DFT results

## monolayer SnSSe on monolayer HfSe2, Se-Sn-S from the bottom, in the stacking halfway between AbC AcB and AbC BaC, sites lettered from the bottom, anions in capitals, strained to a common lattice
DFT-LDA results
remark: not checked against measurements
stacking energy ΔE_stack relative to the AbC AcB registry: 26.36 meV per unit cell
interlayer distance between facing atomic planes: 3.038 Å
Δφ (electrostatic potential in vacuum, above minus below): -274.7 mV

## SnSSe on PtSe2 with the Se plane at the interface (Se-Sn-S upward), AbC CbA stacking, sites lettered from the bottom, anions in capitals, strained to a common lattice
DFT-LDA results
remark: not checked against measurements; rough, as the gap is nearly or fully closed
stacking energy ΔE_stack relative to the AbC AcB registry: 77.15 meV per unit cell
interlayer distance between facing atomic planes: 3.557 Å
Δφ (electrostatic potential in vacuum, above minus below): -254.3 mV

## a bilayer of HfSSe (Se-Hf-S from the bottom) on SnS2 midway between AbC AcB and AbC BaC stacking, sites lettered from the bottom, anions in capitals, strained to a common lattice
HSE06-D3(BJ) on r²SCAN+rVV10 geometries results
remark: not checked against measurements; sensitive to the layer spacing, which this method didn't relax
stacking energy ΔE_stack relative to the AbC AcB registry: 16.11 meV per unit cell

## PtSSe on SnS2 with the Se plane at the interface (Se-Pt-S upward), AbC CbA stacking, sites lettered from the bottom, anions in capitals, strained to a common lattice
rev-vdW-DF2 results
remark: not checked against measurements; sensitive to the choice of valence shells
stacking energy ΔE_stack relative to the AbC AcB registry: 80.27 meV per unit cell
interlayer distance between facing atomic planes: 3.676 Å

## monolayer PtSSe on monolayer PtS2, S-Pt-Se from the bottom, in the stacking halfway between AbC AcB and AbC BaC, sites lettered from the bottom, anions in capitals, strained to a common lattice
HSE06-D3(BJ) on r²SCAN+rVV10 geometries results
remark: not checked against measurements; sensitive to the layer spacing, which this method didn't relax
stacking energy ΔE_stack relative to the AbC AcB registry: 40.17 meV per unit cell

## antiparallel-stacked bilayer CdBr2 (AbC CbA), sites lettered from the bottom, anions in capitals
DFT-LDA results
remark: not checked against measurements
stacking energy ΔE_stack relative to the AbC AcB registry: 51.30 meV per unit cell
interlayer distance between facing atomic planes: 3.727 Å

## bilayer of BiTeBr (Te-Bi-Br from the bottom) in AbC BaC stacking, sites lettered from the bottom, anions in capitals
HSE06-D3(BJ) on r²SCAN+rVV10 geometries results
remark: not checked against measurements; sensitive to the layer spacing, which this method didn't relax
stacking energy ΔE_stack relative to the AbC AcB registry: -7.00 meV per unit cell

## bilayer of SnSSe (Se-Sn-S from the bottom) on SnSSe (S-Sn-Se from the bottom) in AbC CbA stacking, sites lettered from the bottom, anions in capitals
DFT-LDA results
remark: not checked against measurements
stacking energy ΔE_stack relative to the AbC AcB registry: 96.31 meV per unit cell
interlayer distance between facing atomic planes: 3.750 Å

## a bilayer of PtSSe (Se-Pt-S from the bottom) on PtSSe (S-Pt-Se from the bottom) midway between AbC AcB and AbC BaC stacking, sites lettered from the bottom, anions in capitals
HSE06-D3(BJ) on r²SCAN+rVV10 geometries results
remark: not checked against measurements; sensitive to the layer spacing, which this method didn't relax
stacking energy ΔE_stack relative to the AbC AcB registry: 38.78 meV per unit cell

## an antiparallel bilayer of MgCl2 on HfS2 in AbC CbA stacking, sites lettered from the bottom, anions in capitals, strained to a common lattice
optB86b-vdW results
remark: not checked against measurements
stacking energy ΔE_stack relative to the AbC AcB registry: 56.79 meV per unit cell
interlayer distance between facing atomic planes: 3.584 Å
Δφ (electrostatic potential in vacuum, above minus below): 102.6 mV

## antiparallel-stacked bilayer CdI2 (AbC CbA), sites lettered from the bottom, anions in capitals
DFT-LDA results
remark: not checked against measurements
stacking energy ΔE_stack relative to the AbC AcB registry: 68.44 meV per unit cell
interlayer distance between facing atomic planes: 4.092 Å

## monolayer HfSSe on monolayer HfSe2, Se-Hf-S from the bottom, in the stacking halfway between AbC AcB and AbC BaC, sites lettered from the bottom, anions in capitals, strained to a common lattice
rev-vdW-DF2 results
remark: not checked against measurements; sensitive to the choice of valence shells
stacking energy ΔE_stack relative to the AbC AcB registry: 14.41 meV per unit cell
interlayer distance between facing atomic planes: 3.200 Å

## a bilayer of HfSSe (S-Hf-Se from the bottom) in AbC CbA stacking, sites lettered from the bottom, anions in capitals
rev-vdW-DF2 results
remark: not checked against measurements; sensitive to the choice of valence shells
stacking energy ΔE_stack relative to the AbC AcB registry: 60.32 meV per unit cell
interlayer distance between facing atomic planes: 3.566 Å

## antiparallel bilayer in AbC BaC stacking made of CdI2-type ZnBr2 lying on HfSe2, sites lettered from the bottom, anions in capitals, strained to a common lattice
DFT-LDA results
remark: not checked against measurements
stacking energy ΔE_stack relative to the AbC AcB registry: 13.23 meV per unit cell
interlayer distance between facing atomic planes: 3.116 Å
Δφ (electrostatic potential in vacuum, above minus below): 62.9 mV
rigid-layer shear mode frequency: 11.1 cm-1
LB mode frequency (rigid-layer approximation): 27.9 cm-1